Computed values

GGA-PBEsol predicts that InCu7O4 in P2/m has an a-axis length of 4.292 Å, a unit-cell parameter b of 5.762 Å and a unit-cell parameter c of 6.830 Å. GGA-PBE predicts that the Ge_{P} defect (next to 1 Al, 2 Ga and 1 In) in InGaAl2P4 in Pm (dopant: Ge, 25%) has an a-axis length of 7.144 Å, a unit-cell parameter b of 3.952 Å, a unit-cell parameter c of 6.918 Å, an average distance from the dopant site to its 4 nearest neighbors of 2.519 Å and a relative change in mean atomic volume of 3.411 %.